tetragonal InAl2NP2 (I-4m2, #119), -4.5% uniaxial strain along [001], other dimensions held
functional: WC
calculated band-gap energy: 0.65 eV

trigonal InGa3P2As2 (P3m1, #156)
functional: GGA-PBEsol
remark: without LO-TO splitting
maximum zone-center phonon frequency (no LO-TO splitting): 358 cm^-1

Cd2SnO4 (Pbam)
functional: HSE
calculated lowest direct bandgap: 2.113 eV

orthorhombic intermetallic HfTiNi2W2 (Imm2, #44)
functional: GGA-PBEsol
remark: without LO-TO splitting
maximum zone-center phonon frequency (no LO-TO splitting): 310 cm^-1